First-principles data

Task: estimate the r2SCAN result for AgNb3 [Cmmm, #65] (spin-orbit: if heavy).
Answer: logarithmic average phonon frequency ω_log in r2SCAN, including any spin-orbit correction 16.2 meV, intrinsic London penetration depth from r²SCAN, with any correction for spin-orbit coupling 42 nm, ξ0 (clean limit, r2SCAN + any SOC correction) 499 nm, relative spread of the superconducting gap over the Fermi surface (r2SCAN, with any SOC correction) 65 % and product λ⟨ω²⟩ of EPC constant and mean square phonon frequency in r2SCAN, with any SOC correction 171 meV²

Task: estimate the r2SCAN result for CsCl-type InLa (spin-orbit: if heavy).
Answer: logarithmic average phonon frequency ω_log in r2SCAN, including any spin-orbit correction 6.1 meV and product λ⟨ω²⟩ of EPC constant and mean square phonon frequency in r2SCAN, with any SOC correction 21 meV²

Task: estimate the r2SCAN result for K3Sr2P [R-3m] (spin-orbit: if heavy).
Answer: logarithmic average phonon frequency ω_log in r2SCAN, including any spin-orbit correction 6.9 meV and product λ⟨ω²⟩ of EPC constant and mean square phonon frequency 21 meV²

Q: What does r2SCAN give for CuNi2Ba2 [R-3m, #166] (spin-orbit: if heavy)?
A: The logarithmic average phonon frequency ω_log in r2SCAN, including any spin-orbit correction is 7.7 meV and the product λ⟨ω²⟩ of EPC constant and mean square phonon frequency is 27 meV².

Q: What does r2SCAN give for Nb2ZrO [P4/nmm, #129] (spin-orbit: if heavy)?
A: The logarithmic average phonon frequency ω_log in r2SCAN, including any spin-orbit correction is 19.1 meV, the intrinsic London penetration depth from r²SCAN, with any correction for spin-orbit coupling is 53 nm, the ξ0 (clean limit, r2SCAN + any SOC correction) is 13 nm, the relative spread of the superconducting gap over the Fermi surface (r2SCAN, with any SOC correction) is 75 % and the product λ⟨ω²⟩ of EPC constant and mean square phonon frequency in r2SCAN, with any SOC correction is 644 meV².

Q: What does r2SCAN give for Sc8O7 [Fm-3m] (spin-orbit: if heavy)?
A: The logarithmic average phonon frequency ω_log in r2SCAN, including any spin-orbit correction is 25.0 meV, the intrinsic London penetration depth from r²SCAN, with any correction for spin-orbit coupling is 83 nm, the ξ_clean is 4 nm, the relative spread of the superconducting gap over the Fermi surface (r2SCAN, with any SOC correction) is 20 % and the product λ⟨ω²⟩ of EPC constant and mean square phonon frequency in r2SCAN, with any SOC correction is 1311 meV².

Q: What does r2SCAN give for Y2NbC2 [P-3m1] (spin-orbit: if heavy)?
A: The logarithmic average phonon frequency ω_log in r2SCAN, including any spin-orbit correction is 19.4 meV, the intrinsic London penetration depth from r²SCAN, with any correction for spin-orbit coupling is 59 nm, the ξ0 (clean limit, r2SCAN + any SOC correction) is 1562 nm, the relative spread of the superconducting gap over the Fermi surface (r2SCAN, with any SOC correction) is 164 % and the product λ⟨ω²⟩ of EPC constant and mean square phonon frequency in r2SCAN, with any SOC correction is 389 meV².

Task: estimate the r2SCAN result for Sc3BN [R-3m, #166] (spin-orbit: if heavy).
Answer: logarithmic average phonon frequency ω_log in r2SCAN, including any spin-orbit correction 36.3 meV, intrinsic London penetration depth from r²SCAN, with any correction for spin-orbit coupling 67 nm, ξ0 (clean limit, r2SCAN + any SOC correction) 1248 nm and product λ⟨ω²⟩ of EPC constant and mean square phonon frequency in r2SCAN, with any SOC correction 679 meV²

Task: estimate the r2SCAN result for LiSc2O3 [P-3m1] (spin-orbit: if heavy).
Answer: logarithmic average phonon frequency ω_log in r2SCAN, including any spin-orbit correction 15.8 meV, intrinsic London penetration depth from r²SCAN, with any correction for spin-orbit coupling 84 nm, ξ0 (clean limit, r2SCAN + any SOC correction) 12 nm, relative spread of the superconducting gap over the Fermi surface (r2SCAN, with any SOC correction) 53 % and product λ⟨ω²⟩ of EPC constant and mean square phonon frequency in r2SCAN, with any SOC correction 847 meV²

Task: estimate the r2SCAN result for YB [P6_3/mmc, #194] (spin-orbit: if heavy).
Answer: logarithmic average phonon frequency ω_log in r2SCAN, including any spin-orbit correction 20.7 meV, intrinsic London penetration depth from r²SCAN, with any correction for spin-orbit coupling 60 nm, ξ0 (clean limit, r2SCAN + any SOC correction) 81 nm, relative spread of the superconducting gap over the Fermi surface (r2SCAN, with any SOC correction) 92 % and product λ⟨ω²⟩ of EPC constant and mean square phonon frequency in r2SCAN, with any SOC correction 588 meV²

Task: estimate the r2SCAN result for RuGe [Pnma] (spin-orbit: if heavy).
Answer: logarithmic average phonon frequency ω_log in r2SCAN, including any spin-orbit correction 18.3 meV, intrinsic London penetration depth from r²SCAN, with any correction for spin-orbit coupling 70 nm, ξ0 (clean limit, r2SCAN + any SOC correction) 865 nm and product λ⟨ω²⟩ of EPC constant and mean square phonon frequency in r2SCAN, with any SOC correction 173 meV²

Task: estimate the r2SCAN result for Mo2B [I4/m, #87] (spin-orbit: if heavy).
Answer: logarithmic average phonon frequency ω_log in r2SCAN, including any spin-orbit correction 25.1 meV, intrinsic London penetration depth from r²SCAN, with any correction for spin-orbit coupling 51 nm, ξ_clean 39 nm, relative spread of the superconducting gap over the Fermi surface (r2SCAN, with any SOC correction) 39 % and product λ⟨ω²⟩ of EPC constant and mean square phonon frequency in r2SCAN, with any SOC correction 666 meV²